Crystal; Case; Method; Remark; Result
the reaction SiH3CH3* → SiH2CH3* + H* on Si-terminated NiSi2(111) precovered with 5.2 CH2CHCH2 per nm²; 1.15 nm² cell; harmonic transition-state theory on RPBE//rev-vdW-DF2; "the layer has a lower arrangement that the search missed; the surface itself rearranges; the search may have missed a lower arrangement of the layer"; decadic logarithm of the reactive sticking coefficient at 300 °C in the absence of blocking by the layer -24.3
CH₃OH* dissociation to CH₃O* + H* on Cl/Rh(211) with 5.6 Cl atoms/nm²; 1.07 nm² cell; RPBE//rev-vdW-DF2; not checked against measurements; reaction energy with each species adsorbed separately 0.40 eV